crystal, system, theory, remark, result
180° polarization domain wall on (11-20) in wurtzite-structure Al0.833Sc0.083B0.083N, "the armchair inversion boundary, one random arrangement of 240 sites", r2SCAN+rVV10, not checked against measurements, "wall energy 248 mJ/m²; mean barrier for the wall to move one step, held flat 228 mJ/m²"
180° DW on (100) in o-HfO2 (Pca21), "with the tetragonal pattern kept and the polar layers in register, strained across the polar axis by -1.5% along a and 0% along b", GGA-PBEsol, not checked against measurements, wall energy 236 mJ/m²; barrier for the whole wall to move one step (with oxygen staying in its cation tetrahedron) 103.1 mJ/m²; change in polarization across the wall (with oxygen staying in its cation tetrahedron) 113.1 μC/cm²
180° polarization domain wall on (11-20) in wurtzite-structure ZnO, "the armchair inversion boundary, at +1% biaxial strain across the polar axis", r²SCAN, not checked against measurements, wall energy 179.1 mJ/m²; barrier for the whole wall to move one step 114.9 mJ/m²; change in polarization across the wall 160.7 μC/cm²
the 180° domain wall on (10-10) in R3c LiTaO3, "the X wall, at +3% biaxial strain across the polar axis", r2SCAN+rVV10, not checked against measurements; the cell's two walls differ, wall energy 75.5 mJ/m²; barrier for the whole wall to move one step 7.4 mJ/m²; field that removes the barrier for the whole wall to move at 0 K 1.1 MV/cm